Calculated properties

DFT (LDA) gives CuRhMoW in Pmmm, No. 47 a mean atomic volume of 13.7 Å3/atom. DFT-r2SCAN gives ordered Ba0.5Sr0.5FeS3 in Fm-3m, No. 225 (remark: doubtful) a bulk modulus K of 66 GPa. SCAN+rVV10 gives CoTiSi in P-62m, No. 189 a formation enthalpy of -0.78 eV/atom. rSCAN gives AuCsS3 in C2/c, No. 15 (remark: doubtful) an electron effective mass m* of 1.02 m_0.